Within r2SCAN+rVV10, a (012) slab of CsCuSe4 (P212121, orthorhombic) (remark: may be polar) is found to have a specific surface energy of 0.32 J/m^2.

A (31-1) slab of Pt4AlGe3 (Cm, monoclinic) was studied in DFT (r2SCAN), where its specific surface energy equals 0.93 J/m^2.